Simulation summary

A C atom (in C12H33HfN4; bonded to 3 H and C; one of 4 alike) of reacted Hf(NEtMe)4 (turned into C12H33HfN4 (with H from the slab, on O)) on surface-hydroxylated bixbyite-structured In₂O₃(111) bearing 3.4 bridge-bonded OH per nm² (surface concentration Γ = 0.56 nm⁻²) was studied in PBEsol ΔSCF on r2SCAN+rVV10 geometries (remark: its lab check passed, but had no case like this; other products may be lower), where its C 1s binding energy (referenced to the vacuum level of the adsorbate-free surface, calibrated to one measured line) equals 289.39 eV.
Within RPBE ΔSCF on r2SCAN+rVV10 geometries, a C atom (bonded to F, and to 3 Ru of the surface) of intact adsorbed CF on (0001) face of ruthenium with 25% of its hcp hollows filled by oxygen in a 2×2 superstructure (surface concentration Γ = 0.99 nm⁻²) (remark: its lab check passed, but had no case like this; at best metastable, as a reacted form is lower) is found to have a C 1s BE (vs. EF, one-point calibration to experiment) of 284.97 eV.
Within HSE06 ΔSCF on r2SCAN+rVV10 geometries, a C atom (in C3H9O4Si; bonded to 3 H and O; one of 2 alike) of the adsorbed product of the step O-SiMe2(OMe)* + O3 → O-SiMe(OMe)(OOOMe)* (earlier: SiMe2(OMe)2 binds at O-H and loses OMe as MeOH) on α-cristobalite SiO2(101) with 4.9 single silanols per nm² (coverage 0.61 per nm²) (remark: its lab check passed, but had no case like this; the product may have lower forms) is found to have a C 1s binding energy (referenced to the vacuum level of the adsorbate-free surface, calibrated to one measured line) of 292.27 eV.
Within r2SCAN ΔSCF on r2SCAN+rVV10 geometries, a C atom (in C4H13N2Si; bonded to 3 H and N; one of 4 alike) of the adsorbed product of the step SiH(NMe2)3 → SiH(NMe2)2* + NMe2* on bare (1̄11) surface of monoclinic HfO₂ (surface concentration Γ = 0.76 nm⁻²) (remark: its lab check passed, but had no case like this; the product may have lower forms) is found to have a C 1s binding energy (referenced to the vacuum level of the adsorbate-free surface, calibrated to one measured line) of 291.51 eV.
A C atom (in C4H10AlO; bonded to 3 H and Al) of the adsorbed product of the step O-H* + AlMe2(OiPr) → O-AlMe(OiPr)* + CH4 on OH/H-terminated Ge(100)-(2×1) (one of each per dimer, all OH on the same side of the dimer row) (surface concentration Γ = 0.78 nm⁻²) was studied in PBEsol ΔSCF on r2SCAN+rVV10 geometries (remark: its lab check passed, but had no case like this; the product may have lower forms), where its C 1s binding energy (referenced to the vacuum level of the adsorbate-free surface, calibrated to one measured line) equals 288.20 eV.
A C atom (in a molecule with no bond to the surface; bonded to 3 H and Si; one of 3 alike) of intact adsorbed SiMe3(OEt) on OH/H-terminated Si(100)-(2×1) (one of each per dimer, all OH on the same side of the dimer row) (surface concentration Γ = 0.85 nm⁻²) was studied in PBEsol ΔSCF on r2SCAN+rVV10 geometries (remark: its lab check passed, but had no case like this; the surface is metastable, as it has a lower form), where its C 1s binding energy (referenced to the vacuum level of the adsorbate-free surface, calibrated to one measured line) equals 289.53 eV.
A C atom (in CO; bonded to O, and to 3 Rh of the surface; one of 2 alike) of the adsorbed product of the step Co(C5H5)(CO)* → Co(C5H5)* + CO* (earlier: CoCp(CO)2 dissociates at its bond to CO) on bare Rh(111) surface (surface concentration Γ = 1.01 nm⁻²) was studied in RPBE ΔSCF on r2SCAN+rVV10 geometries (remark: its lab check passed, but had no case like this; may be in another magnetic state; the product may have lower forms), where its C 1s BE (vs. EF, one-point calibration to experiment) equals 285.23 eV.
A C atom (bonded to 3 H and N; one of 2 alike) of intact adsorbed SiMe3(NMe2) on clean hexagonal La₂O₃(0001) (surface concentration Γ = 0.83 nm⁻²) was studied in r2SCAN ΔSCF on r2SCAN+rVV10 geometries (remark: its lab check passed, but had no case like this; a little less sure, as it converged slowly), where its C 1s binding energy (referenced to the vacuum level of the adsorbate-free surface, calibrated to one measured line) equals 290.47 eV.
A C atom (bonded to 3 H and C; C-C 1.52 Å; one of 8 alike) of intact adsorbed Ta(NtBu)(NEt2)3 on bare α-Al2O3(0001) (coverage 0.73 per nm²) was studied in HSE06 ΔSCF on r2SCAN+rVV10 geometries (remark: its lab check passed, but had no case like this; partly dissociated, with a bond stretched by over 18%), where its C 1s binding energy (referenced to the vacuum level of the adsorbate-free surface, calibrated to one measured line) equals 289.80 eV.
Within HSE06 ΔSCF on r2SCAN+rVV10 geometries, a C atom (bonded to 3 H and C) of intact adsorbed butanal on hydroxylated (1̄11) surface of monoclinic ZrO₂ with 4.5 bridging OH groups per nm² (surface concentration Γ = 0.75 nm⁻²) (remark: its lab check passed, but had no case like this; a bond of the surface opens) is found to have a C 1s binding energy (referenced to the vacuum level of the adsorbate-free surface, calibrated to one measured line) of 289.97 eV.
Within PBEsol ΔSCF on r2SCAN+rVV10 geometries, a C atom (in C12H9Co2O6; bonded to C and 2 Co, and to Pt of the surface) of reacted dicobalt hexacarbonyl tert-butylacetylene (split into C12H9Co2O6 (on Pt) and H (on Pt)) on bare Pt(111) surface (surface concentration Γ = 0.94 nm⁻²) (remark: its lab check passed, but had no case like this; other products may be lower) is found to have a C 1s BE (vs. EF, one-point calibration to experiment) of 283.67 eV.
Within HSE06 ΔSCF on r2SCAN+rVV10 geometries, a C atom (in C10H14InO4; bonded to H and 2 C; one of 2 alike) of the adsorbed product of the step O-H* + In(acac)3 → O-In(acac)2* + Hacac on (0001)-oriented wurtzite-phase ZnO, surface-hydroxylated to 5.6 bridging OH groups/nm² (surface concentration Γ = 0.92 nm⁻²) (remark: its lab check passed, but had no case like this; the slab has an unscreened polarization field; the slab's own field lowers the top's lines by roughly 0.2 eV against the substrate's; the product may have lower forms) is found to have a C 1s binding energy (referenced to the vacuum level of the adsorbate-free surface, calibrated to one measured line) of 287.98 eV.